First-principles data

| crystal | space group | system | functional | remark | result | observed |
|---|---|---|---|---|---|---|
| rubidium iron fluoride (RbFeF4) | P4/mmm, No. 123 | (001) biaxial strain, ε = +2% | DFT (PBEsol) | - | energy relative to the unstrained cell 5.538 meV/atom; mean in-plane stress, positive in tension 2.625 GPa | - |
| A15 Nb3Sb | - | uniaxial [110] strain of +2% | DFT (PBE) | - | density 8.937 g/cm³; mean distance to the nearest neighbour 2.723 Å; shortest distance from Sb to its first shell of neighbours 2.951 Å; longest distance from Sb to its first shell of neighbours 2.992 Å; mean transverse strain -0.574 % | unstrained Nb3Sb (β-W, Pm-3n): density 8.83 g/cm³ |
| Co-Ni-Cu compound CoNiCu2 | Imm2, No. 44 | uniaxial [001] strain of +3% | SevenNet-0 (machine-learned potential) | - | volume 11 Å³ per atom | - |
| Ge2SbScTe5 | P3m1, No. 156 | under uniaxial strain of +1.6% in the [1-100] direction, other dimensions fixed | rSCAN | - | calculated band gap 0.4 eV | - |
| rhombohedral CdO3Sn | - | under uniaxial strain of +2.4% in the [0001] direction, other dimensions fixed | HSE06@PBE | - | calculated smallest direct gap 2.634 eV | unstrained CdO3Sn (ilmenite, R-3): band gap 3.07 eV |
| gallium aluminum antimonide (GaAl2Sb3) | Imm2, No. 44 | uniaxial [010] strain of +1.5% | DFT (PBEsol) | without LO-TO splitting | highest zone-center phonon frequency 310 cm⁻¹ | - |
| niobium cobalt phosphide (NbCo2P) | I4_1/amd, No. 141 | - | DFT (PBE) | - | lattice constant a 3.542 Å; lattice constant c 31.84 Å | - |
| HfNbIr2O8 | C2/m | - | SevenNet-0 (machine-learned potential) | - | volume 12 Å³ per atom | - |
| Ge2Sc2Te5 | P-3m1, No. 164 | - | HSE06 hybrid DFT | - | calculated smallest direct gap 1.037 eV | - |
| Ba3Zr2O7 | I4/mmm | - | MACE-MPA-0 (machine-learned potential) | - | volume 17 Å³ per atom | - |
| tantalum oxide (Ta2O5) | Cmmm, No. 65 | - | HSE06 hybrid DFT | - | calculated band gap 3.6 eV | Ta2O5 (phase not stated): band gap 4.0 eV (approximate) |
| ordered Sn0.5Ge0.5 | P6_3mc, No. 186 | - | PET-MAD-S 1.6 (machine-learned potential) | - | bulk modulus 51 GPa | - |
| Zn2SSe | P3m1 | at 1.5 GPa | DFT (PBEsol) | - | static dielectric constant 9 | - |
| CaBiS2F | P4/nmm | - | PBE+D3(BJ) | - | formation energy -1.9 eV per atom | - |
| ReCl6 | R-3 | at 2 GPa | rev-vdW-DF2 | - | density of states within about 0.2 eV of the Fermi level 0.607 states/eV per atom; spin polarisation near the Fermi level 54.08 %; largest spin moment on one atom 0.742 μB | - |
| Nb-W compound NbW | Pm-3m, No. 221 | - | DFT (PBEsol) | - | bulk modulus 250 GPa | - |
| ZrVN2 | P4/mmm | - | MACE-MPA-0 (machine-learned potential) | without LO-TO splitting | highest zone-center phonon frequency 481 cm⁻¹ | - |
| calcium iron cobalt oxide (Ca2FeCoO6) | Fm-3m, No. 225 | - | PET-OMat-S (machine-learned potential) | - | shear modulus (Hill average) 55.33 GPa; Young's modulus (Hill average) 145.6 GPa; elastic constant C11 177.8 GPa; elastic constant C12 108.6 GPa; elastic constant C44 75.78 GPa; Poisson's ratio (Hill average) 0.316 | - |
| In-Al compound InAl5 | P2/m, No. 10 | - | DFT (PBE) | - | volume 18 Å³ per atom | - |
| indium gallium aluminum oxide (InGa2AlO6) | Cm, No. 8 | shear strain of +1.5% between the [001] and [010] directions | DFT (PBE) | - | calculated band gap 2.1 eV | - |
| rutile HfO2 | - | - | r2SCAN meta-GGA | - | mean electronic relative permittivity 4.368 | HfO2 (phase not stated): electronic permittivity 4 (from refractive index squared) |
| Ni-Ag-Co compound NiAgCo2 | P4mm, No. 99 | - | SevenNet-0 (machine-learned potential) | - | bulk modulus 131 GPa | - |
| Al2As3GaInP | Pm, No. 6 | (001) biaxial strain, ε = +0.5% | MS2 | doubtful | hole mass (harmonic mean over directions) 0.228 m_e | - |
| CGe3 | P3m1, No. 156 | - | LAK | - | formation energy 0.6 eV per atom | - |
| Cr3Si | Pm-3n | +4.5% shear strain between [110] and [001] | DFT (PBE) | - | density of states within about 0.2 eV of the Fermi level 0.688 states/eV per atom | - |
| Na6AsPO8 | P23 | at 2.5 GPa | PET-OMat-S (machine-learned potential) | - | volume 13 Å³ per atom | - |
| MgPbO2 | - | sheet, +1.5% biaxial strain in its plane | PET-OMAD-S (machine-learned potential) | - | energy relative to the unstrained cell 4.823 meV/atom; mean in-plane stress, positive in tension 1.273 N/m | - |
| Cs5RbI6 | P-3m1 | - | PBE+D3(BJ) | - | formation energy -1.9 eV per atom | - |
| Cd4Te3Se | P-43m | +5.4% shear strain between [001] and [110] | DFT (PBEsol) | - | energy relative to the unstrained cell 5.962 meV/atom; shear stress 1.078 GPa | - |
| yttrium scandium aluminum nitride (YScAl2N4) | Pmm2, No. 25 | (100) biaxial strain, ε = -0.75% | DFT (PBEsol) | - | hole mass (harmonic mean over directions) 0.416 m_e | - |
| Si6CGe5 | P3m1 | +3% biaxial strain in the (0001) plane | DFT (PBEsol) | - | lattice constant a 3.920 Å; lattice constant c 18.49 Å; density 3.669 g/cm³; mean distance to the nearest neighbour 2.310 Å; shortest distance from Si to its first shell of neighbours 1.895 Å; longest distance from Si to its first shell of neighbours 2.407 Å | - |
| tantalum niobium phosphide (TaNb2P3) | I4/mmm, No. 139 | pressurized to 12 GPa | AM05 | - | density of states within about 0.2 eV of the Fermi level 0.676 states/eV per atom | - |